amorphous InGaZnO4, O atom (bonded to 1 In and 2 Ga; 3.75 Å from the defect) at an O vacancy holding one H (charge -1; as H on metal; the missing O was bonded to 3 In and 1 Ga; nearest metals In at 1.6 Å, In at 1.8 Å, In at 2.2 Å, Zn at 3.5 Å and Ga at 3.6 Å) | LAK on r2SCAN geometries (remark: such values missed their lab check; a learned potential made the glass; metals trap two of the electrons, and in HSE06 such forms are almost never as stable as charge +1) | nuclear quadrupole coupling constant C_Q of ¹⁷O 5.18 MHz